formula, space group, system, method, remark, result
nickel silicide (Ni2Si), #62, "interstitial platinum (Pt_{i}) diffusion, lattice constants ordered as b < a < c", DFT-r2SCAN, "not checked against measurements; the whole cell distorts, so it may depend on the cell's size", migration barrier (along [010]) 1.42 eV; migration barrier (within the (100) plane) 1.45 eV; migration barrier (in all three dimensions) 1.63 eV; solution energy at the highest saddle (against bulk Pt) 4.46 eV
trivalent silicon center bonded to one Si and two O atoms near the interface in SiO2-covered Si0.75Ge0.25(110) strained to match Si, -, "1.4 Å into the amorphous SiO2 from interface 1, total charge 0, reaction: Si-H + HCl → Si-Cl + H2", HISS + transition-state theory with a kT/h prefactor, one path at one site in one model; the products have a lower arrangement; not checked against measurements, log10 of the zero-point-corrected reverse rate per second (at 125 °C) -8.8; log10 of the zero-point-corrected reverse rate per second (at 400 °C) 0.3
Sn substitution for Al at the (112)[1-10] symmetric tilt GB in CuAl2 (θ phase), -, one solute per 0.83 nm² of boundary area, DFT-r2SCAN, not checked against measurements; the fracture surfaces are metastable, Rice-Wang change in the work of separation per solute atom (negative if embrittling) (solute left where the cleavage finds it) -0.57 eV; change in the work of separation per area (solute left where the cleavage finds it) -0.11 J/m²; free-surface segregation energy from a substitutional site in bulk CuAl2 (negative if bound) (solute left where the cleavage finds it) -0.85 eV
clean (100)-oriented MgO surface, -, "surface Mg atom (bonded to 3 O, and to C of the adsorbate; 0.5 Å above the adsorbate-free surface's top heavy atom) beside the adsorbed product of the step AlMe3 → AlMe2* + Me*, adsorbed at an areal density of 0.71/nm²", HSE06 ΔSCF on r²SCAN+rVV10 geometries, "its lab check passed, but had no case like this; its calibration, in a metal, may not carry over; the product may have lower forms", "core-level Mg 2p3/2 binding energy (from the vacuum level of the adsorbate-free surface, calibrated to one measured line) 53.04 eV"
amorphous 1:2:1 indium-gallium-zinc oxide, -, "O atom (bonded to 2 Ga and 1 Zn; 2.82 Å from the defect) at an O vacancy holding two H (charge +2; as one H on metal and a hydroxyl; the missing O was bonded to 2 Ga and 1 Zn; nearest metals Ga at 1.6 Å, Zn at 2.7 Å, Ga at 2.8 Å, Ga at 2.8 Å and Ga at 3.1 Å)", HSE06 on r²SCAN geometries, such values missed their lab check; a learned potential made the glass, quadrupole coupling C_Q of ¹⁷O 6.09 MHz
amorphous In-Ga mixed oxide with a molar In-to-Ga ratio of 1:5, -, "O atom (bonded to 3 Ga; 2.31 Å from the defect) at an O vacancy (charge +2; the missing O was bonded to 4 Ga; nearest metals Ga at 2.1 Å, Ga at 2.3 Å, Ga at 2.4 Å, Ga at 2.7 Å and Ga at 3.1 Å)", DFT-r2SCAN, "not checked against measurements; a learned potential made the glass; includes a lasting rearrangement of the glass; without the cell's charged background, about 0.2 eV higher per unit of positive charge; with the core hole its sign may differ", initial-state O 1s binding-energy shift (relative to its element's mean in the defect-free film) 0.88 eV; initial-state O 1s binding-energy shift (relative to the same atom without the defect) 0.74 eV
amorphous In-Ga-Zn oxide (In:Ga:Zn = 4:1:1), -, "O atom (bonded to 3 In; 3.97 Å from the defect) at interstitial H (charge -1; as H on metal; nearest metals Ga at 1.6 Å, In at 2.0 Å, In at 3.1 Å, In at 3.3 Å and In at 3.4 Å)", DFT-r2SCAN, such values missed their lab check; a learned potential made the glass; usually not the lowest form at this charge; includes a lasting rearrangement of the glass, quadrupole coupling C_Q of ¹⁷O 4.60 MHz; field-gradient asymmetry η 0.18
alpha-Al2O3, #167, "nitrogen substitutional on oxygen, net magnetization 1 μB (q = 0), 0 μB (q = -1)", DD-r²SCAN, such values missed their lab check, vertical emission energy if radiative (electron capture at charge 0) 4.42 eV; vertical photoionization energy (electron release from charge -1) 7.62 eV; vertical emission energy if radiative (hole capture at charge -1) 2.53 eV; vertical photoionization energy (hole release from charge 0) 5.73 eV
Co, Fm-3m, "C-N pair (interstitial C and interstitial N), 108-site supercell, 4.97 Å apart, sharing no host neighbours, C beside 6 Co, N beside 6 Co", DFT-r2SCAN, -, magnetic moment of C 0.15 μB; magnetic moment of N 0.03 μB
bare (110) face of InP, -, "reaction NH3(g) → NH2* + H* (dissociative adsorption; NH2 goes to the In atom and H to the P atom) at two bonded surface atoms (bare In and bare P), periodic cell with a 1.47 nm² cross section", transition-state theory on HSE06-D3(BJ)//r²SCAN+rVV10, r2SCAN+rVV10 missed its lab check on barriers, "log10 of the rate of crossing the barrier in s⁻¹ (from the gas at 1 Torr, per free site, 400 °C) -4.3; log10 of the rate of crossing the barrier in s⁻¹ (from the gas at 1 Torr, per free site, 550 °C) -3.0; log10 of the rate of crossing the barrier in s⁻¹ (from the gas at 1 Torr, per free site, 700 °C) -2.1; log10 of the rate constant of crossing the barrier in s⁻¹ (from the adsorbed state, 400 °C) -2.9; log10 of the rate constant of crossing the barrier in s⁻¹ (from the adsorbed state, 550 °C) -0.1; log10 of the rate constant of crossing the barrier in s⁻¹ (from the adsorbed state, 700 °C) 1.8"
InP (F-43m) with Y on 3.12% of the In sites (6.1×10²⁰ cm⁻³), -, "periodic array of neutral dopants, at the undoped r2SCAN+rVV10 lattice, no spin-orbit coupling", LAK on r²SCAN geometries, not checked against measurements, mean energy of the Y d level in the conduction band (above the valence band edge) 2.77 eV; bottom of the Y d level in the conduction band (above the valence band edge) 2.60 eV; top of the Y d level in the conduction band (above the valence band edge) 3.00 eV; filling of the Y d level in the conduction band 0.0 %; share on Y of the Y d level in the conduction band 36 %
Cu (fcc) sigma-3 (112)[1-10] symmetric tilt grain boundary containing Ga, -, one solute per 0.63 nm² of boundary area, DFT-PBEsol, the same calculation in r2SCAN missed its lab check, segregation energy from a substitutional site in bulk Cu (negative if bound) (most stable site) -0.08 eV